DFT results

At the HSE06 hybrid DFT level, an interstitial C atom complexed with an interstitial N atom in diamond cubic silicon (charge 0, spin 1/2, about Cs symmetry, nucleus: Si with 1 C at 1.79 Å and 3 Si at 2.33 to 2.39 Å, 1.79 Å from the atom with the most spin) (remark: the isotropic part lacks core polarization) shows a ²⁹Si A-tensor principal component of least magnitude of 30.0 MHz, a ²⁹Si A-tensor principal component of second-largest magnitude of 30.6 MHz and a largest-magnitude principal component of A(²⁹Si) of 33.1 MHz.